Simulation summary

Task: estimate the r²SCAN result for Zr8C4O [P-4m2, tetragonal].
Answer: N(E) within ~0.4 eV of E_F 0.476 states/eV per atom

Task: estimate the DFT-LDA result for Ti2Ir2CoCuAl2 [P-4m2, tetragonal] (magnetic configuration: parallel).
Answer: N(E) within ~0.4 eV of E_F 0.632 states/eV per atom, spin polarisation of the electronic states near the Fermi level 9.76 % and largest atomic spin magnetic moment 0.843 Bohr magnetons

Task: estimate the optB88-vdW result for Mg3Y3RhCuZn [P-62c, hexagonal] (sheared by +1.12% between the [1-100] and [11-20] axes).
Answer: N(E) within ~0.4 eV of E_F 0.727 states/eV per atom

Q: What does SCAN give for CrIr [P4/mmm, tetragonal]?
A: The N(E) within ~0.4 eV of E_F is 0.732 states/eV per atom and the largest atomic spin magnetic moment is 1.896 Bohr magnetons.